| crystal | case | method | result |
|---|---|---|---|
| Si(100)-(2×1) slab, one OH plus one H per dimer, every OH on the same row side | etch step (*Si)2(*SiH)Si(OH) + H2O(g) → (*Si)(*SiH)Si(OH)2 + *SiH (H2O breaking the Si-Si back bond), A = 1.18 nm² per surface cell | r2SCAN+rVV10 | zero-point correction to the activation barrier (from the adsorbed state) -0.09 eV; zero-point correction to the transition-state energy (relative to the separated reactants) 0.01 eV; zero-point correction to the adsorption energy before reaction 0.11 eV; zero-point correction to the reaction energy (from the separated reactants to the product) 0.02 eV |
| OH-terminated α-cristobalite SiO2(101), 4.9 single SiOH/nm² | reaction O-SiMe3* + SiCl4 → O-SiCl3* + SiMe3Cl (inhibitor's displacement; following O-H* + SiMe3(NMe2) → O-SiMe3* + HNMe2; the grafted Si is bonded to one O of the surface), lateral cell area of 1.63 nm² | r2SCAN+rVV10 | zero-point correction to the activation barrier (from the adsorbed state) 0.03 eV; zero-point correction to the transition-state energy (relative to the separated reactants) 0.04 eV; zero-point correction to the adsorption energy before reaction 0.02 eV; zero-point correction to the reaction energy (from the separated reactants to the separated products) 0.00 eV |